First-principles data

Calculations on KBaSb in P4/nmm with mBJ yield a threshold energy for strong absorption (10 per micrometer) of 2.342 eV, a reflectance R at λ = 589 nm of 25.66 %, a n at 589 nm of 3.039, a k at 589 nm of 0.198, a n at 193 nm of 0.772 and a k at 193 nm of 1.228.